Calculated properties

silicon (100)-(2×1) with a single hydrogen on each dimer atom, after 3.4 H per nm² are replaced by bromine, removal of one surface atom as SiBr4(g), 1.18 nm² slab cell
functional: HSE06//r²SCAN+rVV10
remark: not checked against measurements; an upper bound
removal energy (at the easiest site found, with any ligands taken from the surface): 6.64 eV